First-principles data

When an O atom (bonded to 2 Ga and 1 Zn; 3.42 Å from the defect) at interstitial H (charge +1; as a hydroxyl; nearest metals Ga at 2.3 Å, Zn at 2.5 Å, Zn at 2.7 Å, In at 2.8 Å and In at 3.5 Å) in a-InGaZnO₄ (cooling rate 270 K/ps) is calculated with HSE06 on r2SCAN geometries (remark: such values missed their lab check; a learned potential made the glass; includes a lasting rearrangement of the glass), the quadrupole coupling C_Q of ¹⁷O is 5.58 MHz.